Simulation summary

free-standing (001) slab of polar orthorhombic (Pca21) HfO2 with 6 cation layers, polar axis ∥ c, H2O coverage of 4 per 26 Å² cell on each face, face signs from as-cut P; HSE06 on r2SCAN+rVV10 geometries (remark: not checked against measurements); polymorph energy of the bulk from which the slab was cut, measured from the monoclinic (P21/c) bulk: 72.4 meV per cation
a free-standing (111) film of 5 cation layers cut from polar orthorhombic (Pca21) Hf0.5Zr0.5O2, polar axis c, Hf and Zr in alternate planes, 1×2 cell, with 3 × (OH⁻ added on the positive face and H⁺ added on the negative face) per 91 Å² cell; LDA on r2SCAN+rVV10 geometries (remark: not checked against measurements); polymorph energy of the bulk from which the slab was cut, measured from the monoclinic (P21/c) bulk: 43.3 meV per cation
freestanding (001)-oriented tetragonal ZrO2 (P42/nmc) thin film with a thickness of 6 cation layers, each surface loses 1 O per 26 Å² cell and gains 2 F per O lost, hkl referred to a 3.6 × 3.6 × 5.2 Å cell; HSE06 on r2SCAN+rVV10 geometries (remark: not checked against measurements); polymorph energy of the bulk from which the slab was cut, measured from the monoclinic (P21/c) bulk: 95.3 meV per cation